compound & symmetry & theory & remark & energy of mixing from ZnS and ZnSe in the F-43m structure [meV/atom] \\
\hline
Zn4SeS3 & P-43m & revPBE & - & 8.134 \\
tetragonal ordered ZnSe₀.₅S₀.₅ & P-4m2 & revPBE & doubtful: it includes the strain energy of another functional's geometry & 10.21 \\
cubic ordered ZnSe₀.₇₅S₀.₂₅ & P-43m & PW91 & doubtful: it includes the strain energy of another functional's geometry & 8.372 \\